DFT results

| formula | space group | case | functional | remark | substitutional energy [eV] |
|---|---|---|---|---|---|
| PPd₈Zn₂ | No. 123 | Hg(Zn) center, substitution level 1/8 | r2SCAN+D3(BJ) | - | 0.70 |
| HgTe | P3221 | Mg substituting for Hg, 1 in 12 | DFT-PBEsol | - | -1.17 |
| hexagonal GaP | - | Br(P) center, substitution level 1/18 | PET-OMat-S (machine-learned potential) | - | 1.24 |
| CaMgPd₂Si₂ | No. 164 | Zn(Pd) center, substitution level 1/18 | optB86b-vdW | doubtful: it includes the strain energy of another functional's geometry | 1.11 |
| LuCuAs2 | P4/nmm | Mn substituting for Cu, 1 in 8 | SevenNet-0 (machine-learned potential) | - | -0.06 |
| FeMnSn₄ | No. 97 | Cr(Mn) center, substitution level 1/4 | PET-OMat-S (machine-learned potential) | - | 0.49 |
| S₄Tl₄Zr | No. 12 | O(S) center (2-fold site), substitution level 1/12 | hybrid DFT (HSE06) | doubtful: it includes the strain energy of another functional's geometry | -1.75 |
| AlNi₄Zr₅ | No. 83 | vanadium atom occupying a zirconium lattice site (4-fold site), substitution level 1/15 | SevenNet-l3i5 (machine-learned potential) | - | 0.72 |
| InIrO₄ | No. 14 | Cl(O) center (next to 2 In and 1 Ir), substitution level 1/16 | MACE-MPA-0 (machine-learned potential) | - | 1.94 |
| Al₂Pd | No. 225 | Li(Pd) center, substitution level 1/8 | MACE-MPA-0 (machine-learned potential) | - | 2.59 |
| H₃Sn₂PCO₃Cl₂ | No. 2 | As(C) center, substitution level 1/4 | SCAN+rVV10 | doubtful: it includes the strain energy of another functional's geometry | 3.45 |
| AlCuHfRh | No. 216 | Sc(Hf) center, substitution level 1/8 | DFT (r2SCAN) | - | -0.17 |
| ordered Sn₀.₇₅Ge₀.₂₅S₀.₂₅Se₁.₇₅ | No. 156 | Br(Se) center (site 6 of 7), substitution level 1/21 | r2SCAN+rVV10 | doubtful: it includes the strain energy of another functional's geometry | -0.35 |
| Co₃Si₇ | No. 229 | In(Si) center (4-fold site), substitution level 1/28 | vdW-DF-cx | doubtful: it includes the strain energy of another functional's geometry | 0.91 |
| Al₂Mo₅Ti | No. 115 | Si(Al) center, substitution level 1/8 | DFT (r2SCAN) | - | -0.68 |
| Cs2PbCrCl6 | I4/m | Ag substituting for Pb, 1 in 4 | MS-PBEl | doubtful: it includes the strain energy of another functional's geometry | 0.74 |
| xifengite (Fe₅Si₃) | - | Ti(Fe) center (15-fold site), substitution level 1/20 | DFT (r2SCAN) | - | -1.24 |
| GeSi2 | P63/mmc | Sb substituting for Ge, 1 in 12 | hybrid DFT (HSE06) | doubtful: it includes the strain energy of another functional's geometry | 1.20 |
| Au₃Co₂Ti₃ | No. 189 | Cd(Au) center, substitution level 1/9 | r2SCAN+rVV10 | - | 0.60 |
| IrPt₂ | No. 164 | Fe(Ir) center, substitution level 1/9 | SevenNet-l3i5 (machine-learned potential) | - | 0.29 |
| FeSb₃Zr₅ | No. 193 | Ni(Fe) center, substitution level 1/4 | DFT-PBEsol | - | -0.89 |
| Ca₂O₆TeZn | No. 146 | Sc(Ca) center (site 1 of 2), substitution level 1/6 | hybrid DFT (HSE06) | doubtful: it includes the strain energy of another functional's geometry | -0.13 |
| La₂Pt₃Si₄Sn | No. 21 | Pb(Si) center (site 2 of 3), substitution level 1/12 | MACE-MPA-0 (machine-learned potential) | - | 1.96 |
| ordered Mg₀.₇₅Hg₀.₂₅Se | No. 215 | Sb(Se) center, substitution level 1/16 | DFT-PBEsol | - | 2.92 |